Computed values

We ran optB88-vdW on NaLiTaNbO6 [C2] and found that its formation energy is -2.9 eV/atom.
When Ta2O5 [Pbam] is calculated with vdW-DF2, the formation energy is -3.1 eV/atom. Measurements on Ta2O5 (phase not stated) find a formation enthalpy of -2090 kJ/mol (298 K).
When Sn2ZrNbO6 [Pmm2] is calculated with PBEsol, the formation energy is -2.3 eV/atom.
When ordered Zr0.25Ti0.75Si [Pmc21] (Pmc21 chemical order, 30% hetero-pairs) is calculated with r2SCAN, the formation energy is -0.8 eV/atom.